(101) face of α-cristobalite (SiO2) bearing 4.9 single silanols (≡Si–OH) per square nanometre, reaction O-AlMeCl* + H2O → O-AlMe(OH)* + HCl (co-reactant's ligand exchange; following O-H* + AlMe2Cl → O-AlMeCl* + CH4; the grafted Al is bonded to one O and one OH of the surface), 1.63 nm² cell / r²SCAN+rVV10 / length of the new Al-O bond in the product 1.74 Å
the reaction MoO(acac)2* → MoO(acac)* + acac* on Mo(111), acac: acetylacetonate / harmonic transition-state theory on rev-vdW-DF2 (remark: this method missed its lab check on barriers; the saddle has no imaginary mode on a rigid slab; the barrier may be far too high, as the path may not begin at the reactant's lowest pose; DFT didn't follow the whole path) / log10 of the forward rate constant in s⁻¹ (200 °C) 10.0 / log10 of the forward rate constant in s⁻¹ (300 °C) 10.4 / log10 of the forward rate constant in s⁻¹ (400 °C) 10.7 / log10 of the backward rate constant in s⁻¹ (300 °C, per site at unit coverages) 6.2
amorphous InZnO_x (In/Zn = 2/1), In atom (bonded to 5 O; to 6 O without the defect; 2.37 Å from the defect) at an O vacancy (charge +2; the missing O was bonded to 4 In; nearest metals In at 2.4 Å, In at 2.4 Å, In at 2.7 Å, In at 2.9 Å and Zn at 3.6 Å) / LAK on r²SCAN geometries (remark: such values missed their lab check, which had only other elements; a learned potential made the glass) / quadrupole coupling C_Q of ¹¹⁵In -209 MHz
amorphous In-Ga-Zn oxide (In:Ga:Zn = 2:3:1), O atom (neighbours Ga at 1.83 Å (which has 3 O), Ga at 1.85 Å (4 O), Ga at 1.87 Å (5 O); 2.45 Å from the defect) at interstitial H (charge -1; as H on metal; nearest metals Ga at 1.6 Å, Ga at 2.3 Å, Ga at 2.5 Å, Ga at 2.7 Å and Ga at 3.0 Å) / r²SCAN (remark: not checked against measurements; a learned potential made the glass; usually not the lowest form at this charge; without the cell's charged background, about 0.2 eV higher per unit of positive charge; with the core hole its sign may differ) / initial-state O 1s binding-energy shift (relative to its element's mean in the defect-free film) -0.39 eV / initial-state O 1s binding-energy shift (relative to the same atom without the defect) -0.73 eV
N diffusion along the coincidence interface of W(001) with TiN(001), matched at 8:9 surface cells, rotated by 45°, TiN strained by -0.2% and -0.2% / RPBE (remark: the same calculation in r2SCAN missed its lab check; an idealized interface; metastable, as the host can rebuild around the defect) / segregation energy from its most stable site in bulk W (negative if bound) -3.15 eV
reaction Ru(dmpd)2* → Ru(dmpd)* + dmpd* on Ru(0001) precovered with 7.5 NH per nm², 1.59 nm² cell, dmpd: 2,4-dimethylpentadienyl / optB88-vdW//rev-vdW-DF2 (remark: the same calculation in rev-vdW-DF2 missed its lab check on clean surfaces' barriers; the layer has a lower arrangement that the search missed; the saddle has no imaginary mode on a rigid slab; the saddle is mainly another motion than the bond's breaking) / activation barrier from the adsorbed reactant 1.84 eV / energy of the transition state relative to the gas-phase reactant 1.38 eV
NbB2 in P6/mmm, Na migration by the vacancy mechanism, on Nb's site, paired with a vacancy of Nb / optB86b-vdW on r²SCAN geometries (remark: not checked against measurements; activation energies built on it missed their lab check) / migration barrier (within the (001) plane) 6.26 eV / upper bound on the migration barrier (in all three dimensions) 8.67 eV / top of the highest hop in which the guest moves (above the lowest guest-vacancy pair) 3.09 eV
interstitial O near the interface of amorphous HfO2 on amorphous Al2O3, 3.1 Å into the amorphous HfO2 from interface 1, bonded to 2 Hf + 1 O at charge +2, bonded to 3 Hf at charge -2, Fermi level at the VBM of amorphous HfO2, against O2 molecules / HSE06 (remark: one site in one model; not converged with the cell's size; not checked against measurements) / formation energy (charge +2) -0.79 eV
amorphous indium gallium zinc oxide with an atomic ratio of In:Ga:Zn = 1:2:1, metal with a share of the trapped electrons at an O vacancy holding one H (charge -1; with two electrons trapped on metals) / HSE06 ΔSCF on r²SCAN geometries (remark: not checked against measurements; a learned potential made the glass; without the cell's charged background, about 0.2 eV higher per unit of positive charge; some sites may ionize in a larger cell; some sites aren't minima in HSE06; some sites include a lasting rearrangement of the glass; most sites are probably less stable than at charge +1) / core-level Ga 2p binding-energy shift (relative to its element's mean in the defect-free film, mean over 21 sites where that is Ga) -0.69 eV / core-level Ga 2p binding-energy shift (relative to its element's mean in the defect-free film, lowest of 21 sites where that is Ga) -1.12 eV / core-level Ga 2p binding-energy shift (relative to its element's mean in the defect-free film, highest of 21 sites where that is Ga) -0.35 eV / core-level In 3d binding-energy shift (relative to its element's mean in the defect-free film, mean over 22 sites where that is In) -0.56 eV / core-level In 3d binding-energy shift (relative to its element's mean in the defect-free film, lowest of 22 sites where that is In) -0.98 eV / core-level In 3d binding-energy shift (relative to its element's mean in the defect-free film, highest of 22 sites where that is In) 0.14 eV
cubic GaP in F-43m, No. 216, Mg dopant on the Ga sublattice at the P-core Lomer dislocation (pure edge), Burgers vector 1/2⟨110⟩, line along ⟨110⟩, glide plane (001), core structure: 5/7 ring, one defect per 15.4 Å of line / dielectric-dependent r²SCAN hybrid on r²SCAN geometries (remark: the same calculation in r2SCAN missed its lab check in Si; includes the potential of a charged line, which depends on the cell; the crystal between the cell's cores is strongly sheared) / binding energy to the dislocation (positive if they attract, charge -1) 1.41 eV
TiCl3 adsorbed on Al-terminated Al3Ti(110) precovered with 10.7 C per nm², 1.4 nm² cell / RPBE//rev-vdW-DF2 (remark: the same calculation in rev-vdW-DF2 missed its lab check on clean surfaces; the surface itself rearranges; a ligand has nearly left the adsorbed molecule; the layer has a lower arrangement that the search missed; may include a further rebuilding of the surface) / adsorption energy (negative if bound) -3.30 eV
SiH3N(CH3)2 adsorbed on Si-terminated TaSi2(10-12) precovered with 7.9 Br per nm², 1.53 nm² cell / optB88-vdW//rev-vdW-DF2 (remark: the same calculation in rev-vdW-DF2 missed its lab check on clean surfaces; the surface itself rearranges; an adsorbed state may be short-lived; it may split as it lands; the layer has a lower arrangement that the search missed; may include a further rebuilding of the surface; it binds differently on the clean surface) / change in adsorption energy from the clean surface (positive if weaker) 0.94 eV
a-Ni2Si, melt-quenched, begun with parallel moments, atoms at rest / LDA + Kubo-Greenwood on PBEsol geometries (remark: the same calculation in PBEsol missed its lab check on glasses; a learned potential made the glass) / residual resistivity of one spin channel alone (spin parallel to the starting moments) 240 μΩ cm / residual resistivity of one spin channel alone (spin antiparallel to the starting moments) 240 μΩ cm
HfZrO4 in Pc, F on O's site next to Ga on Hf's site, polar orthorhombic phase, Hf and Zr in alternate (001) planes, charge +1, spin 1/2, on the O site with 2 Hf and 1 Zr at a mean 2.11 Å, about C1 symmetry, nucleus: O with 1 Hf at 2.05 Å and 2 Zr at 2.05 to 2.17 Å, 2.76 Å from the atom with the most spin / HSE06 (remark: a lower, rearranged state exists) / net p spin on the atom (in its PAW sphere) 0.028 electrons
α-Al2O3, Si_Al-C_O complex, charge +2, spin 1/2, about C1 symmetry, nucleus: Si with 5 O at 1.78 to 1.92 Å and 1 C at 1.87 Å, part of the defect, 1.87 Å from the atom with the most spin / HSE06 (remark: the isotropic part lacks core polarization) / isotropic ²⁹Si hyperfine coupling a 40.9 MHz / axial ²⁹Si hyperfine coupling b (A∥ = a + 2b) 0.72 MHz
Si dangling bond (backed by three N) with the Si replaced by Sb, near the interface of Si3N4 on the polar faces of Al0.25Ga0.75N, 5.1 Å into the amorphous Si3N4 from interface 2, the N face, (000-1), of Al0.25Ga0.75N against Si3N4 / HSE06 (remark: one site in one model; a metastable level; involves a charge at which the stack's own anions bond to each other; this method missed its lab check) / transition level above valence band of Al0.25Ga0.75N (+2/+1) 1.44 eV